Calculated properties

4H-SiC [P63mc], Mg on Si's site next to Si on C's site, on the hexagonal site of Si and the quasi-cubic site of C, net spin 2 μB at charge +2 and 1 μB at charge +1, in a metastable form at charge +2 / DD-r²SCAN (remark: it has rearranged away from the named sites; one charge is never the lowest (negative U); such values missed their lab check) / emission width at 0 K (electron capture at charge +2) 0.41 eV